Computed values

Within PET-MAD-S 1.6 (machine-learned potential), CaLa2Zn3 (space group P4/mmm, #123) is found to have an elastic constant C44 of 24.29 GPa, a Poisson's ratio (Voigt–Reuss–Hill average) of 0.297, an isotropic aggregate V_P of 3.422 km s⁻¹, an aggregate shear-wave velocity V_S of 1.838 km s⁻¹ and a Debye temperature Θ_D from the average sound velocity of 206.9 K.